tetragonal BeHg₃Te₄ (space group I-42m), (1 0 0) face, 6.3 Å thin film
functional: DFT-r2SCAN
EA: 4.24 eV

tetragonal Ga₂BAs₃ (space group I-4m2), (1 0 0) face, 7.5 Å thin film
functional: DFT-r2SCAN
EA: 4.46 eV

Hf2ZrS4Te2 (space group C2/m), sheet, 2 layers
functional: HSE06+D3
EA: 4.85 eV

trigonal ScIn₂N₃ (space group P3m1), (11-20) face, 7.0 Å thin film
functional: DFT-PBEsol
EA: 3.75 eV

triclinic Y₆NiBr₁₀ (space group P-1), (0 1 0) face, 8.1 Å thin film
functional: DFT-HSE06
EA: 3.03 eV

monoclinic InTeS (space group P2₁/c), (0 0 1) face, 13.2 Å thin film
functional: HSE12
EA: 4.68 eV

RbSbS2 (space group P-1), (001) surface, 11.5 Å film
functional: DFT-HSE06
EA: 2.47 eV

ordered Zr₀.₅Ti₀.₅I₂, Nb_{Zr} in a sheet, 1 in every 6 substituted
functional: DFT-HSE06
remark: doubtful
EA: 3.40 eV